With DFT-PBE, we obtain for Ge2STe (P4/mmm) (at 1.5 GPa) an a of 4.032 Å, a length of lattice vector c of 5.705 Å, a density of 5.459 g/cc, a mean nearest-neighbour distance of 2.851 Å, a shortest Te–X distance (X in the first shell) of 2.851 Å and a largest Te–ligand distance in the first coordination shell of 2.853 Å.

With DFT-PBEsol, we obtain for AgIn (C2/m) (-2.4% biaxial strain in the (001) plane) an average DOS within approximately ±0.2 eV of the Fermi level of 0.296 states/eV per atom, an average vF of 12.42 10⁵ m/s, an E_strained − E_unstrained of 9.677 meV per atom and a mean in-plane normal stress in the tension-positive convention of -3.296 GPa.